{"compound": "Ca4MgAl2Si3O14", "space_group": "P1, No. 1", "system": "(110) surface", "method": "r2SCAN meta-GGA", "surface energy γ [J/m²]": 1.21}
{"compound": "Tl2Ru2O7 pyrochlore", "system": "gap: own, wavelength: 365, period: 100, width: 30, height: 150", "method": "Meep, on r²SCAN with the gap of VASP's r²SCAN", "wire grid polarizer contrast ratio at 365 nm [dB]": 21.2, "wire grid polarizer transmission (365 nm) [%]": 66}